Q: What does HSE06 give for Sc$_{4}$Ir$_{7}$Ge$_{6}$ (Im-3m) (structure optimized with r2SCAN)?
A: The G/A (ballistic) across (001) is 0.274 ×10¹⁵ S/m², the G/A (ballistic) across (110) is 0.292 ×10¹⁵ S/m² and the G/A (ballistic) across (111) is 0.296 ×10¹⁵ S/m².

Task: estimate the r2SCAN+rVV10 result for a free-standing (101) slab of tetragonal (P42/nmc) HfO$_{2}$ with 5 cation layers (Miller indices referred to a 3.6 × 3.6 × 5.2 Å cell, NH substituted for O, 4 per 45 Å² surface cell on each side) (remark: not checked against measurements; it may have no barrier to the lower form; sensitive to the arrangement of H; only metastable; the k-mesh can miss a band edge).
Answer: EA (bulk band edge, mean of both faces) 0.86 eV

Task: estimate the rev-vdW-DF2 result for O/Ru(10-11) adlayer system with atomic O (0.93 nm² of surface per periodic cell).
Answer: mean reaction energy per adsorbate for forming the adlayer from O$_{2}$(g), at 1.1 nm⁻² -3.14 eV, mean reaction energy per adsorbate for forming the adlayer from O$_{2}$(g), at 4.3 nm⁻² -3.06 eV, mean reaction energy per adsorbate for forming the adlayer from O$_{2}$(g), at 7.6 nm⁻² -2.89 eV, mean reaction energy per adsorbate for forming the adlayer from O$_{2}$(g), at 9.7 nm⁻² -2.69 eV, mean reaction energy per adsorbate for forming the adlayer from O$_{2}$(g), at 11.9 nm⁻² -2.47 eV and mean reaction energy per adsorbate for forming the adlayer from O$_{2}$(g), at 15.1 nm⁻² -2.18 eV

Q: What does PBEsol ΔSCF on r2SCAN+rVV10 geometries give for a surface Zn atom (bonded to 3 O, and to O of the adsorbate; 1.0 Å below the adsorbate-free surface's top heavy atom) beside the adsorbed product of the step O-Mg(C5H5)* + H2O → O-Mg(OH)* + CpH (earlier: MgCp2 binds at O-H and loses Cp as CpH) on amorphous InGaZnO$_{4}$ bearing 6.9 OH groups per square nanometer (coverage 0.86 × 10¹⁴ cm⁻²) (remark: its lab check passed, but had no case like this; one small patch, and a learned potential made the glass; the surface is metastable, as it has a lower form; the product may have lower forms)?
A: The E$_{B}$(Zn 2p3/2) − E$_{B}$(substrate Zn 2p3/2) is -0.06 eV.